Calculated properties

At the r2SCAN+U level, FeCuLu2O5 (P-6m2, No. 187) shows a decomposition energy ΔEd (compound minus competing phases) of 60 meV atom⁻¹.
At the r2SCAN+U level, Fe7Co3LiGeO16 (R3m, No. 160) shows an elastic shear modulus of 70 GPa and a Young's modulus E of 184 GPa.
At the a learned potential, on a structure that the potential relaxed and DFT didn't level, Ir2OsNi4Ta2Se (Immm, No. 71) shows a volume of the MLFF-optimized structure without DFT optimization of 14.45 Å3/atom, a MLIP formation energy (MLIP-relaxed structure, no DFT relaxation) of -0.403 eV atom⁻¹ and a ML-potential decomposition energy (negative if stable, structure relaxed by the potential and not by DFT) of 60 meV atom⁻¹.
According to r2SCAN, U3N5 (P-1, No. 2) has a mass density of 11.38 g cm⁻³, a decomposition energy ΔEd (compound minus competing phases) of -4 meV atom⁻¹ and an energy of cohesion of 6.71 eV atom⁻¹.